DFT results

## isolated slab with 6 metal-atom layers built from bulk ferroelectric Pca21 ZrO₂ in the (010) orientation, polar axis: c, supercell: 2×1 (54 Å²), surfaces: bare, defects per supercell: 2 La_Zr + 1 V_O, dopant position: second cation layer
PBEsol on r2SCAN+rVV10 geometries results
remark: not checked against measurements
solution energy (taking up hexagonal La2O3 and giving off monoclinic ZrO2): -0.115 eV per La
change on doping in the vacuum-level step (face near the dopants minus far face): -0.61 eV

## a free-standing (111) film of 6 cation layers cut from polar orthorhombic (Pca21) Hf0.5Zr0.5O2, polar axis c, Hf and Zr in alternate planes, with 1 × (OH⁻ added on the positive face and H⁺ added on the negative face), doped with 1 La for Hf and 1 interstitial H per 45 Å² cell, dopants in the outermost cation layer at the polarization's positive face
r2SCAN on r2SCAN+rVV10 geometries results
remark: not checked against measurements
solution energy (taking up hexagonal La2O3 and H2O and giving off monoclinic HfO2): -2.112 eV per La

## isolated slab with 6 metal-atom layers built from bulk P21/c HfO₂ in the (001) orientation, 2×1 in-plane supercell, bare slab, 1 La replacing Hf plus 1 F replacing O in a 53 Å² cell, dopants one cation layer below the surface
one-shot HSE06 on r2SCAN+rVV10 orbitals and geometries results
remark: not checked against measurements; includes a lasting rearrangement of the host
solution energy (taking up hexagonal La2O3 and HF and giving off monoclinic HfO2 and H2O): -0.421 eV per La